Task: estimate the HSE06 result for beta-N₂SZr₂.
Answer: calculated Eg^dir 2.64 eV